r²SCAN run on PNO (I212121, orthorhombic), -1% biaxial strain in the (010) plane finished: lattice constant a = 4.396 Å, lattice constant b = 4.772 Å, lattice constant c = 6.945 Å, density = 2.780 g/cm³, mean distance to the nearest neighbour = 1.568 Å, shortest distance from O to its first shell of neighbours = 1.588 Å